Calculated properties

When polar orthorhombic ZrO2 (space group Pca2₁) (unstrained) is calculated with r2SCAN+rVV10, the ⟨Z*⟩ of Zr is 5.38 e and the ⟨Z*⟩ of O is -2.69 e.